compound  case  functional  remark  Fermi-referenced Pt 4f7/2 XPS binding energy calibrated to a single measured peak [eV]  binding energy offset of the platinum 4f7/2 photoemission peak from the substrate's own peak [eV]  initial-state component of the Pt 4f7/2 binding energy shift with respect to the substrate line [eV]  relaxation contribution to the Pt 4f7/2 chemical shift with respect to the substrate peak [eV]
clean Pt(111) surface  surface Pt atom (bonded to 9 Pt, and to Si of the adsorbate; 0.2 Å above the adsorbate-free surface's top heavy atom) beside reacted SiMe3Cl (split into C3H9Si (on Pt) and Cl (on Pt)), at a coverage of 0.94/nm²  r2SCAN ΔSCF on r2SCAN+rVV10 geometries  its lab check passed, but had no case like this; other products may be lower  71.43  0.37  -0.13  0.50